Crystal & System & Method & Remark & Smallest F-Si-allyl angle [degrees] & Largest F-Si-allyl angle [degrees] \\
\hline
gaseous Si(allyl)F3⁻ & doublet, anion of: (allyl)trifluorosilane & ωB97X-D3(BJ) & the ion is at best metastable & 104 & 133 \\